With r²SCAN + one-dimensional multiphonon theory with HSE06 coupling, we obtain for the (P_Si + P_Si) complex in β-Si3N4 (N↑ − N↓ equivalent to 1 μB at q = +1 and 0 μB at q = 0, higher-lying local minimum at q = 0) (remark: one charge is never the lowest (negative U); from an extrapolated curve; depends on where the coupling is taken; such values missed their lab check badly, and real capture can be far faster) a direct multiphonon capture cross-section at 300 K (hole capture at charge 0) of 2.3e-17 cm².
Calculations on the Cu_Ti defect in rutile TiO2 (spin state with total moment 3 μB for defect charge 0 and 2 μB for defect charge -1) with DD-r²SCAN + one-dimensional multiphonon theory with HSE06 coupling (remark: the same atoms are lower as another defect; depends on the cell's size; the host also self-traps holes; from an extrapolated curve; other routes probably dominate; such values missed their lab check badly, and real capture can be far faster) yield a direct multiphonon capture cross-section at 300 K (hole capture at charge -1) of 2.5e-15 cm².